LuBaO6Cl [P312] by MACE-MPA-0 (machine-learned potential) -> formation energy -1.32 eV atom⁻¹
LaLu3O6 [Pmn21] by AM05 -> calculated electronic band gap 2.36 eV
tau-AlMn, -0.8% (110) biaxial strain by HSE03 (remark: doubtful) -> V/N 15.1 Å³ per atom
zinc-blende ZnSe [F-43m], +1.5% uniaxial strain along [110] by WC -> calculated electronic band gap 1.06 eV; vs expt.: unstrained ZnSe (zincblende, F-43m): band gap 2.67 eV